Calculated properties

Task: estimate the GGA-PBEsol result for Nb2YLaO8 (space group I-4, No. 82) (remark: doubtful: the cell and its end members may not have kept one structure).
Answer: E_mix (ref. YNbO4 and LaNbO4, both I41/a) 12.23 meV per atom